Calculated properties

Zr2Sn3S7Se3 [#156]; PBE0-1/3+SOC; calculated band gap 2.29 eV
ordered PbGe0.25Sn0.75 [#35], uniaxially strained by +2.4% along [001]; r²SCAN (remark: without LO-TO splitting); highest phonon wavenumber at q = 0 (without LO–TO splitting) 188 cm⁻¹
SrMg2Ti2O7 [Imm2], at 4 GPa; GW (G₀W₀@PBE); calculated band gap 3.99 eV
Sr2CdSe3 [#71]; LDA; V/N 26.3 A^3/atom